amorphous phase of Ta2O5, reaction Ta-O + H2O → Ta-OH + H-O of one molecule with one Ta-O bond, at one 1.92 Å bond picked for a low product, with the attacked Ta bonded to 6 O, and the leaving O to 2 Ta at an angle of 143° to the bond, at the transition state | r2SCAN+rVV10 (remark: a learned potential made the glass; the attacked bond doesn't fully break) | imaginary frequency ωi of the unstable mode in an otherwise rigid glass 855 cm-1 | Ta···O separation of the attacked centre and the leaving atom 2.10 Å | Ta–O distance (attacked atom to the molecule's O) 2.10 Å | O(molecule)–H(transferred) distance 1.26 Å | distance d(O–H) between the leaving and transferred atoms 1.18 Å
gas-phase reaction SiH2(NHtBu)2 + HF → SiHF(NHtBu)2 + H2 | r2SCAN-D4//PBE0-D3(BJ) | reaction enthalpy at 298 K -156.5 kJ mol⁻¹
ZB AlN containing 16.7% indium (cation basis), stress-free, Al40In8N48 SQS supercell, one configuration | HSE06 on r2SCAN+rVV10 geometries (remark: not checked against measurements) | valence-band maximum relative to that of the wurtzite phase, aligned at the anions -0.14 eV | conduction band minimum relative to that of the wurtzite phase, anion-aligned -0.21 eV
3C-SiC (space group F-43m), interstitial W | r2SCAN with HSE06 band edges (remark: a lower state may be missing) | maximum stable charge state 4 e | lowest stable charge state 0.00 e
polar orthorhombic (Pca21) HfO2 with Gd on 6.25% of the cation sites and compensating vacancies on 1.56% of the O sites, (001) film at -3% biaxial strain, one quasi-random Hf30Gd2O63 cell | DFT-LDA (remark: not checked against measurements) | lattice parameter a 5.043 Å | unit-cell parameter b 4.846 Å | lattice parameter c 5.142 Å
gaseous As(OEt), name: ethoxoarsenic | ωB97X-D3(BJ) | distance between As and O 1.769 Å
gaseous HNMe2⁺, doublet, cation of: dimethylamine | ωB97X-D3(BJ) | Hirshfeld charge on each CH3 group 0.34 e | Hirshfeld partial charge on the NH unit 0.31 e | sum of Hirshfeld atomic spin populations within each CH3 group 0.15 | spin population (Hirshfeld) of the NH moiety 0.70
the reaction Mo(N(CH3)2)4(g) → Mo(s) + 4 HCN(g) + 4 H2(g) + 4 CH3(g) | ωB97M(2) with measured sublimation enthalpies (remark: the same calculation in ωB97M-V missed its lab check) | reaction enthalpy at 298 K 10.69 eV
an O vacancy near the interface of amorphous Al2O3 on amorphous InGaZnO4, 2.5 Å into the amorphous InGaZnO4 from interface 2, at a site bonded to 1 Ga + 2 In + 1 Zn | TASK (remark: one site in one model; the glass itself may hold the carrier; a nearby site is lower; a lower state of another sort isn't counted; not converged with the cell's size; a lower structure may be missing; the same calculation in HSE06 missed its lab check) | Et − Ev (+2/0), a-InGaZnO4 1.61 eV
clean (10-10) surface of wurtzite ZnO, C atom (in C2H6N; bonded to 3 H and N; C-N 1.45 Å) of the adsorbed product of the step Hf(NMe2)4 → Hf(NMe2)3* + NMe2*, coverage = 0.75/nm2 | HSE06 ΔSCF on r2SCAN+rVV10 geometries (remark: not checked against measurements; the product may have lower forms) | shift of the carbon 1s binding energy from that of carbon bonded to 3 H and one N in tetrakis(dimethylamino)hafnium vapour -1.16 eV
C (carbon) (space group Fd-3m, No. 227), Ge on a lattice site, charge-neutral | r2SCAN + T-matrix (remark: not checked against measurements) | resonance frequency for phonon scattering 8.7 THz
α-cristobalite SiO2(101) slab with single (Q3) silanols at a coverage of 4.9 nm⁻², C atom (in C12H29HfN3; bonded to 2 H, N and C; one of 5 alike) of the adsorbed product of the step O-Hf(NEt2)3* + H → O-Hf(NEt2)2(NEtCHMe)* + H2 (earlier: Hf(NEt2)4 binds at O-H and loses NEt2 as HNEt2), coverage = 0.61/nm2 | r2SCAN+rVV10 (remark: the product may have lower forms) | shortest C-H bond distance 1.09 Å | maximum bond distance r_max(C–H) 1.10 Å | internuclear distance of the carbon-nitrogen bond 1.46 Å | C-C bond distance 1.53 Å | vertical offset Δz from the highest non-H atom of the pre-adsorption surface 3.8 Å
a single Mo adatom on Ru(0001) with Cr in a quarter of its top layer | transition-state theory on RPBE with PBEsol's prefactor (remark: not checked against measurements; the added element's arrangement is assumed) | surface-diffusion hop rate per path, lowest-barrier direction, 25 °C 0.12 s⁻¹ | surface-diffusion hop rate per path, lowest-barrier direction, 100 °C 59 s⁻¹ | surface-diffusion hop rate per path, lowest-barrier direction, 250 °C 71000 s⁻¹ | surface-diffusion hop rate per path, lowest-barrier direction, 400 °C 3.6e+06 s⁻¹
hexagonal 2H-WSe2 (P63/mmc) with W sites 3.12% occupied by Ta (5.0×10²⁰ dopants/cm³), layered bulk crystal, periodic neutral dopants, pristine r2SCAN+rVV10 cell, no SOC | r2SCAN on r2SCAN+rVV10 geometries (remark: not checked against measurements) | number of free holes contributed by each dopant atom 1
BP (space group F-43m), extrinsic stacking fault on (111) | HSE06 on r2SCAN geometries (remark: not checked against measurements) | fault energy per unit area 47.5 mJ/m²
amorphous InGaZnO4 with a low mass density of 5.24 g cm⁻³, In atom (bonded to 4 O and 1 H; to 5 O without the defect; 1.90 Å from the defect) at an O vacancy holding one H (charge +1; as H on metal; the missing O was bonded to 2 In and 1 Ga; nearest metals In at 2.0 Å, Ga at 2.0 Å, In at 2.1 Å, Ga at 3.0 Å and In at 3.5 Å) | HSE06 on r2SCAN geometries (remark: such values missed their lab check, which had only other elements; a learned potential made the glass) | QCC C_Q for In-115 299 MHz
ethylenediamine-mediated aqueous Si–N bond hydrolysis in the Si(NH2)2F-NHSiH3 cluster model of SiN_x, explicit solvation by 3 further H2O, 1 mol dm⁻³ etchant, associative mechanism as an alternative to the lowest route found | LC-ωPBE-D3(BJ)/SMD//B3LYP-D4 (remark: this method missed its lab check; ωB97M-V's Si-N barriers are far below those from measured etch rates) | Gibbs free energy barrier at 25 °C (largest rise from the reactants or any preceding minimum) 63.9 kJ mol⁻¹
aqueous [Co(NH3)2(H2O)4]²⁺, octahedral, quartet | B3LYP-D4/C-PCM with no outer waters | highest ν_harm 3830 cm-1
anatase titania, B at an interstitial site | r2SCAN with HSE06 band edges (remark: a lower state may be missing) | maximum stable charge state 3 e | lowest stable charge state 0.00 e
H_i in a-In-Ga-O (In:Ga = 1:1), averaged across samples | r²SCAN (remark: a learned potential made the glass; not checked against measurements; the RPA puts such levels lower in energy) | thermodynamic transition level (+1/-1) below EC (most favorable site per charge state, only hydride configurations at q = -1) -1.15 eV
aqueous cleavage of the Si-Si bond of SiH3-SiH3 (a cluster model of silicon) by HF2⁻ with NH4⁺, extra explicit H2O: 3, etchant: 1 M and preassociated, path: direct, adduct-free, not the lowest found | r2SCAN-D4/SMD//B3LYP-D4 (remark: this method missed its lab check) | Gibbs free energy barrier at 25 °C (largest rise from the reactants or any preceding minimum) 105.7 kJ mol⁻¹
amorphous indium gallium zinc oxide with an atomic ratio of In:Ga:Zn = 1:4:1, O atom (bonded to 1 In and 2 Ga; 3.60 Å from the defect) at interstitial H (charge +1; as a hydroxyl; nearest metals Ga at 2.4 Å, Ga at 2.5 Å, Ga at 2.6 Å, Ga at 2.6 Å and In at 2.7 Å) | r²SCAN (remark: not checked against measurements; a learned potential made the glass; without the cell's charged background, about 0.2 eV higher per unit of positive charge; with the core hole its sign may differ) | initial-state O 1s core-level binding energy shift relative to the O average in the defect-free film -0.39 eV | initial-state ΔBE(O 1s) vs. the same atom without the defect 0.09 eV
Sc-doped polar orthorhombic Hf0.5Zr0.5O2 (Pca2₁) with Sc on 6.25% of cation sites and charge-compensating vacancies on 1.56% of O sites, zero stress, single Hf15Zr15Sc2O63 SQS, homogeneous polarization switching via Pbcm, O ions crossing the cation planes | r2SCAN+rVV10 | volume per cation site at the transition state 32.82 Å3 | computed E_gap (at the transition state) 3.83 eV
(100)-oriented silicon (2×1 surface, 1 NH2 + 1 H on each dimer, all NH2 on one side of the dimer row), etch step (*Si)2(*SiH)Si(NH2) + HCl(g) → (*Si)2SiCl(NH2) + *SiH2 (HCl breaking the Si-Si dimer bond), lateral cell size: 1.18 nm² | r2SCAN+rVV10 | change in outward dipole moment per cell from the initial surface to the transition state -0.37 e Å | Hirshfeld atomic charge q(Cl) of the reacting atom at the TS -0.23 e | Hirshfeld atomic charge q(H) of the reacting atom at the TS -0.03 e | Δμ⊥ per cell (initial surface → adsorbed products, outward positive) 0.01 e Å
SrTiO3-based perovskite alloy with 1 La on the Sr sublattice and 1 Al on the Ti sublattice per 4 formula units, (001) film, 0% biaxial misfit strain, most stable of the configurations tested, P1 phase, pseudocubic frame with a ≤ b, mechanically clamped single domain at 0 K | r2SCAN+rVV10 with its own Born charges and ε∞ (remark: this method missed its lab check; for one orientation of the dopants; the cell is polar, so this may be a frozen ferroelectric's response; omits the quantum motion that keeps real SrTiO3 non-polar) | static relative permittivity along the a axis 103 | εb(0) 286 | c-axis static κ 58.1
a free-standing (011) film of 12 cation layers cut from polar orthorhombic (Pca21) Hf0.5Zr0.5O2, polar axis c, Hf and Zr in alternate planes, with 3 H2O taken up on each face and 1 × (H⁺ taken off on the positive face and H⁺ added on the negative face) per 37 Å² cell | r2SCAN+rVV10 (remark: not checked against measurements; rough, as the bare film leaves this phase) | ΔE per cell for H2O uptake by the bare film (ΔE < 0 is favorable) -8.903 eV
pair of neutral Na and Mn atoms in vacuum, pair energy minus the sum of the isolated-atom energies, lowest state found | scalar-relativistic Hartree-Fock (remark: not checked against measurements) | energy relative to the separated atoms at R = 0.15 Å 9546.7 eV | energy relative to the separated atoms at R = 0.2 Å 5434.6 eV | energy relative to the separated atoms at R = 0.25 Å 3409.4 eV | energy relative to the separated atoms at R = 0.3 Å 2310.1 eV | energy relative to the separated atoms at R = 0.35 Å 1602.6 eV | energy relative to the separated atoms at R = 0.4 Å 1105.7 eV
In3AlAs4 (space group P-43m, No. 215), Si at an interstitial site, chemically ordered alloy | r2SCAN+rVV10 with HSE06 band edges (remark: a lower state may be missing; the guest may have taken a host atom's site; an unsure finite-size correction; such peaks were too low in GaN) | emission peak energy for radiative electron capture in charge state +4 0.55 eV
gaseous Ga(OH)2⁺, singlet, cation of: dihydroxogallium | ωB97X-D3(BJ) | Ga–O distance (center to ligand) 1.697 Å | oxygen–gallium–oxygen angle 171 deg
[Cu(H2O)4]⁺ + I⁻ ⇌ [CuI(H2O)3] + H2O in water | r2SCAN-D4/SMD//B3LYP-D4 with no outer waters (remark: the same calculation in ωB97M-V/SMD missed its lab check; the method's mean absolute error on like measurements is 8.8 log units) | base-10 logarithm of the binding constant K at 25 °C 10.7
Al(CH3CH(CH2)CH3)2Br adsorbate on the aluminum-terminated (110) face of gamma-TiAl | rev-vdW-DF2 (remark: some starts fell apart, so it may be short-lived) | longest C-C bond length in the adsorbate 1.55 Å
V_O near the interfaces of SiO2 on polar-terminated GaN, 3.0 Å into the amorphous SiO2 from interface 1, the Ga face, (0001), of GaN against SiO2, total charge 0, reaction: Si-Si + H2 → Si-H + H-Si | r²SCAN (remark: one path at one site in one model; may include a change elsewhere in the stack; not checked against measurements) | initial-state energy on the reaction path, measured from the bare neutral site and isolated H2 0.04 eV | ΔETS vs. neutral site + H2(g) 2.58 eV | relative energy of the final state (zero: separated neutral site and H2 gas molecule) -0.04 eV